First-principles data

r2SCAN predicts that LiV2B6 (P6/mmm) has a ρ_calc of 3.90 g/cc, a crystal binding energy relative to isolated atoms of 5.93 eV per atom and a density of states at the Fermi energy of 0.24 per eV per atom.
PBE predicts that Ti3Bi (Pm-3n) has a mean atomic volume of 18.7 Å3/atom.
r²SCAN+rVV10 gives Ta₅WTe₂ (P4mm) a majority-minus-minority spin polarisation of the current of 0.0 %.
r2SCAN gives Hf₂Hg (I4/mmm) a magnetic moment of 0.00 Bohr magnetons per atom.
r2SCAN predicts that A15 V₃Au (Pm-3n) has a magnetic moment of 0.00 Bohr magnetons per atom.
r²SCAN+rVV10 predicts that Zr3Rh2IrBi3 (Imm2) has a magnetic moment of 0.00 Bohr magnetons per atom.
r²SCAN+rVV10 gives AgMnO₄ (I-42m) a formation energy per atom of -0.98 eV per atom.
r²SCAN+D4 gives Li₃MoCl₆ (R3m) a max. atomic moment of 1.80 μ_B, a saturation magnetization of 0.00 T and a lowest energy among non-FM spin configurations, referenced to FM of -140 meV per magnetic atom.
derived from the RPA on formation and cohesion (on PBEsol's orbitals) predicts that Li₄In (R-3m) has an E_form(RPA) normalised by the number of Li atoms of -0.26 eV.
r2SCAN gives TiPN3 (C2/c) a mean atomic volume of 9.8 Å3/atom.
r²SCAN+rVV10 predicts that TlSBr7 (R3) has a magnetic moment of 0.00 Bohr magnetons per atom.
PBE gives PrRe₂Os₂B₄ (P-4) (remark: 4f moments left out) a magnetic moment of 0.00 Bohr magnetons per atom.
PBEsol+U predicts that Rb2LiMoCl6 (R3) (remark: without LO-TO splitting) has a highest-frequency Γ mode without LO–TO splitting of 375 cm^-1.
vdW-DF3-opt2 predicts that ZnSiTe₃ (C222) has a ρ_calc of 5.14 g/cc.
r²SCAN+U gives FeSb₂O₆ (Immm) (remark: the magnetic order is undecided) a max. atomic moment of 3.47 μ_B, a saturation magnetization of 0.00 T and a lowest energy among non-FM spin configurations, referenced to FM of -1 meV per magnetic atom.
r²SCAN+rVV10 gives KH4F5 (I41/a) a mean atomic volume of 11.9 Å3/atom.